At the r2SCAN+rVV10 level, HgSn9Se18 [C2/m] shows a ΔH_f of -0.41 eV/atom.

According to r2SCAN, CuZn2Al [R3m] (treated as non-magnetic) has a ΔH_f of -0.04 eV/atom.

According to r2SCAN+rVV10, Nb3Se8Br4 [Ccce] has a ΔH_f of -0.77 eV/atom.

At the r2SCAN level, HgSc7N7 [P4/mmm] shows a ΔH_f of -1.93 eV/atom.

At the r2SCAN level, ThP2O7 [Pa-3] shows a ΔH_f of -2.97 eV/atom.

At the r2SCAN level, Ca2FeIr5B2 [P4/mbm] shows a ΔH_f of -0.48 eV/atom.

At the r2SCAN level, Ba3Sc2Te2O12 [P-4m2] shows a ΔH_f of -2.62 eV/atom.

According to r2SCAN+rVV10, thallous selenide [P63/mmc] has a ΔH_f of -0.41 eV/atom. In experiments on Tl2Se (phase not stated), the formation enthalpy is -94.1 kJ/mol (298.15 K).

At the r2SCAN level, K2F [P63/mmc] shows a ΔH_f of -1.81 eV/atom.

At the r2SCAN+U level, GeMoO4 [P21212] shows a ΔH_f of -1.90 eV/atom.

According to r2SCAN, Ti2NbWC4 [P63/mmc] has a ΔH_f of -0.71 eV/atom.

At the r2SCAN+rVV10 level, KTlLa2Se4 [R-3m] shows a ΔH_f of -1.87 eV/atom.